Calculated properties

At the DFT (r2SCAN) level, S on N's site next to Sc on Ga's site in wurtzite GaN in P63mc (charge +1, atom: Sc with 4 N at 2.03 to 2.44 Å and 1 S at 2.48 Å, part of the defect) shows a Sc Bader charge q (ground state) of 1.84 e.